Computed values

unsupported 4-cation-layer (111) slab cleaved from ferroelectric o-Hf0.5Zr0.5O2 (Pca21), P ∥ c, alternating Hf/Zr planes, unpassivated / r2SCAN+rVV10 (remark: not checked against measurements; includes the effect of the field from its faces' net charge) / surface excess energy per unit area relative to the parent crystal, averaged over both sides 1.630 J m⁻² / relative energy ΔE referenced to monoclinic P21/c bulk 615.9 meV per cation
unsupported 5-cation-layer (111) slab cleaved from ferroelectric o-ZrO2 (Pca21), polar axis along c, in-plane lattice parameters relaxed, areas refer to the as-cut cell, clean surfaces / LDA on r2SCAN+rVV10 geometries (remark: not checked against measurements; includes the effect of the field from its faces' net charge) / surface excess energy per unit area relative to the parent crystal, averaged over both sides 1.452 J m⁻² / relative energy ΔE referenced to monoclinic P21/c bulk 454.7 meV per cation
a free-standing (101) film of 3 cation layers cut from non-polar orthorhombic (Pbcn) HfO2, indexed on a 4.9 × 5.7 × 5.2 Å cell, bare / LDA on r2SCAN+rVV10 geometries (remark: not checked against measurements; the film left that phase as it relaxed, and what it became depends on the search) / surface excess energy per unit area relative to the parent crystal, averaged over both sides 1.483 J m⁻² / relative energy ΔE referenced to monoclinic P21/c bulk 1444.0 meV per cation / size of the vacuum-level shift from one face to the other 0.04 eV